First-principles data

ClCs, (110) thin film, approximately 14 Å thick by PBEsol → lattice parameter along the a axis 4.068 Å, b-axis lattice constant 5.753 Å, avg. NN distance rNN 3.488 Å, thickness t measured between outermost atomic centres 11.44 Å
orthorhombic MoTa (Cmmm), Sc-on-Ta substitution, 1 in every 16 substituted by PBEsol → lattice parameter along the a axis 3.202 Å, b-axis lattice constant 4.627 Å, cell parameter along the c axis 4.431 Å, ⟨d⟩ from the doped site to its 8 NNs 2.800 Å, relative change in volume per atom 0.347 %